[LAK] orthorhombic TaNbAsP (Imm2), (010) biaxial strain, ε∥ = -3.6%, ε⊥ = 0: N(E) within ~0.2 eV of EF = 0.122 states/eV per atom, E_strain = 60.20 meV atom⁻¹, mean in-plane stress σ∥ (positive = tensile) = -16.99 GPa
[MACE-MPA-0 (machine-learned potential)] monoclinic Pt2PdNiSi4 (Pm), under biaxial strain of +0.75% in the (001) plane: E_strain = 1.126 meV atom⁻¹, mean in-plane stress σ∥ (positive = tensile) = 1.649 GPa